Calculated properties

Si2N2O (Cmc21), interstitial H next to interstitial H, charge +1, spin 1/2, about C1 symmetry, nucleus: N with 1 H at 1.06 Å and 3 Si at 1.82 to 1.84 Å, 2.55 Å from the atom with the most spin / r2SCAN on HSE06 geometries (remark: this charge is never the stable one; in a test radical the isotropic part was over 25% off the all-electron value) / isotropic ¹⁴N hfcc: 12.8 MHz / ¹⁴N anisotropic hyperfine constant b (A∥ = a + 2b): 3.70 MHz